Compound & Case & Theory & Remark & ΔEB(Zn 1s, initial state) with respect to the pristine-film Zn average [eV] & Zn 1s BE shift (initial state only, same atom, defective minus pristine) [eV] \\
\hline
InGaZnO4 (amorphous) & Zn atom (bonded to 3 O and 1 H; to 5 O without the defect; 1.77 Å from the defect) at an O vacancy holding one H (charge -1; as H on metal; the missing O was bonded to 1 In, 1 Ga and 2 Zn; nearest metals Zn at 1.9 Å, Zn at 2.1 Å, In at 2.7 Å, Ga at 2.7 Å and Zn at 3.1 Å) & r²SCAN & not checked against measurements; a learned potential made the glass; metals trap two of the electrons, and in HSE06 such forms are almost never as stable as charge +1; without the cell's charged background, about 0.2 eV higher per unit of positive charge; with the core hole its sign may differ & 0.32 & 0.25 \\